First-principles data

a-InZnO (In:Zn = 1:1), O atom (of those within 4 Å) whose 1s level changes most at an O vacancy holding one H (charge +1) by HSE06 on r²SCAN geometries (remark: such values missed their lab check; a learned potential made the glass; some sites include a lasting rearrangement of the glass) → mean magnitude of the ¹⁷O quadrupolar coupling constant C_Q over 12 sites 3.41 MHz, unsigned ¹⁷O QCC (C_Q), min. over 12 sites 1.73 MHz, largest absolute ¹⁷O quadrupole coupling constant C_Q among 12 sites 5.63 MHz, ¹⁷O C_Q magnitude std. dev. (1σ, 12 sites) 1.14 MHz, ¹⁷O NMR quadrupolar coupling magnitude abs(C_Q), averaged over the 4 sites with 2 O–In and 2 O–Zn bonds each 3.16 MHz, ¹⁷O NMR quadrupolar coupling magnitude abs(C_Q), averaged over the 4 sites with 3 O–In and 1 O–Zn bonds each 2.99 MHz
step from cyclo[C(CHCH3)CHCHCHCH]* and O* (initial state) to cyclo[C(CHCH2)CHCHCHCH]* and OH* (final state) on the Rh(111) facet by harmonic transition-state theory on RPBE//rev-vdW-DF2 → log10 k_fwd (s⁻¹ per site, unit coverages) at 200 °C -2.0, log10 k_fwd (s⁻¹ per site, unit coverages) at 300 °C 0.6, log10 k_fwd (s⁻¹ per site, unit coverages) at 400 °C 2.4, base-10 logarithm of the per-site reverse rate constant in s⁻¹ at 300 °C and unit coverages 3.4